Simulation summary

Mg2LaZn4 (I4/mmm), neutral La vacancy, 28-atom cell by r2SCAN+rVV10 → average DOS within approximately ±0.4 eV of the Fermi level 0.306 states/eV per atom
Zn$_3$S$_2$Te(10$\bar{1}$0) (P6$_3$mc), 10.3 Å thick by r2SCAN meta-GGA → IP 4.71 eV
Ba$_3$ScTi$_2$O$_9$ (P$\bar{3}$m1) by HSE06 hybrid DFT (remark: doubtful: the cell isn't fully relaxed) → average volume per atom 13.3 Å3/atom
V$_4$Ru$_4$Ni$_5$ (I4/m) by r2SCAN meta-GGA → average volume per atom 12.3 Å3/atom
BaAu$_2$Al$_3$(110) (C2/m), 4.2 Å thick by MS0 (remark: doubtful: it includes the strain energy of another functional's geometry) → E$_{surf}$ 0.89 J m-2
Cd$_2$HgSSe$_2$ (P3m1) by HSE06 hybrid DFT → m$_e$* 0.08 m0
HfTi4NbN6 (Pm), Sn substituting for Ti (site 4 of 4), 1 in 8 by r2SCAN+SOC (remark: doubtful: it includes the strain energy of another functional's geometry) → energy of substitution 6.81 eV
TiRhCo$_4$ (F$\bar{4}$3m) by DFT (PBEsol) → a-axis length 6.566 Å